HSE06 predicts that BaIn₄Ge₂ in P4₂/mnm has a calculated band gap of 0.00 eV.
HSE06 gives a (110) film of BaY2Ag3 (about 8 Å thick (on the ordered crystal's own axes)) a calculated band gap of 0.00 eV.
HSE06 predicts that Cu₂CdI₄ in Fmm2 has a calculated band gap of 2.66 eV.
PBEsol predicts that ScHfZr₅Ti in Amm2 has a calculated band gap of 0.00 eV.
HSE06 gives the (010) surface of In₅NP₂As₂ in Cm (d_slab = 6.1 Å) a calculated band gap of 1.52 eV.
PBEsol predicts that the (112̄0) surface of InAlTe₂ in R3m (d_slab = 8.1 Å) has a calculated band gap of 0.62 eV.
r²SCAN gives the (101̄0) surface of SrIrRh₂Ga₄ in R3̄m (d_slab = 6.1 Å) a calculated band gap of 0.00 eV.
PBEsol gives the (112̄0) surface of Rh₂Zn₄GeSi in P6̄m2 (d_slab = 10.2 Å) a calculated band gap of 0.00 eV.